| Formula | Space group | Case | Method | Remark | Result |
|---|---|---|---|---|---|
| FeNb4S8 | F-43m | - | PBEsol | - | net magnetic moment 0.32 μB per atom |
| GaRhHf2 | Pmmm | - | LDA | doubtful: it includes the strain energy of another functional's geometry | formation energy -0.61 eV per atom |
| Ge9SnSi2 | Cm | +4.5% [010] uniaxial strain | r²SCAN | - | lattice constant a 14.89 Å; lattice constant b 4.197 Å; lattice constant c 9.551 Å; density 4.806 g/cm³; mean distance to the nearest neighbour 2.452 Å; shortest distance from Sn to its first shell of neighbours 2.596 Å |
| Ge2N2O | Cmc21 | +1.5% biaxial strain in (001), no Poisson relaxation | PBE | - | mean distance to the nearest neighbour 1.821 Å; shortest distance from O to its first shell of neighbours 1.800 Å; longest distance from O to its first shell of neighbours 1.800 Å |
| In4C2Sn | R3m | +3% biaxial strain in the (0001) plane | rev-vdW-DF2 | - | lattice constant a 3.698 Å; lattice constant c 40.24 Å; density 6.294 g/cm³; mean distance to the nearest neighbour 2.529 Å; shortest distance from Sn to its first shell of neighbours 2.918 Å; longest distance from Sn to its first shell of neighbours 2.918 Å |
| Al9HgMnMo | P-6m2 | - | MACE-MPA-0 (machine-learned potential) | - | shear modulus (Hill average) 14.49 GPa; Young's modulus (Hill average) 39.91 GPa; elastic constant C11 125.9 GPa; elastic constant C12 76.24 GPa; elastic constant C13 44.31 GPa; elastic constant C33 39.31 GPa |
| AlGa2In3P6 | P3m1 | under biaxial strain of -1.2% in the (0001) plane | HSE06@PBE | - | calculated band gap 1.65 eV |
| PdCo3GeSi3 | Pm | - | PET-OMat-S (machine-learned potential) | - | bulk modulus 168 GPa |
| ZnCuTi2Si4 | P-4m2 | under biaxial strain of +1.2% in the (110) plane | PBEsol | - | lattice constant a 3.579 Å; lattice constant c 8.647 Å; density 5.053 g/cm³; mean distance to the nearest neighbour 2.521 Å; shortest distance from Cu to its first shell of neighbours 2.496 Å; longest distance from Cu to its first shell of neighbours 2.551 Å |
| AlPd5I2 | - | nanosheet, +1.5% in-plane uniaxial strain perpendicular to the shortest lattice vector, other dimensions fixed | PBEsol | - | lowest optical phonon at the zone centre (negative if imaginary) 59.48 cm⁻¹ |
| CuLiClBr | P3m1 | - | PET-MAD-S 1.6 (machine-learned potential) | - | formation energy -1.19 eV per atom |
| MgBe3S2Se2 | R3m | - | PBEsol | - | volume 17.5 Å³ per atom |
| GeSiN2 | R3m | -2% biaxial strain in the (0001) plane | PBE+D3(BJ) | - | volume 12.6 Å³ per atom |
| Pt4ZrY | F-43m | in the unit cell of ScZrPt4 | PBEsol | - | mean distance to the nearest neighbour 2.775 Å; mean distance from the Y site to its 16 nearest neighbours 3.113 Å |
| titanium orthosilicate (TiSiO4) | Cmmm | under biaxial strain of +1.6% in the (001) plane | PBE | - | lowest optical phonon at the zone centre (negative if imaginary) -94.00 cm⁻¹ |
| BaGdSi4 | Immm | -1% biaxial strain in the (010) plane | SevenNet-0 (machine-learned potential) | doubtful: it relaxed to a cell whose proportions differ from the given one's by over 8% | energy relative to the unstrained cell 1.179 meV/atom; mean in-plane stress, positive in tension -0.853 GPa |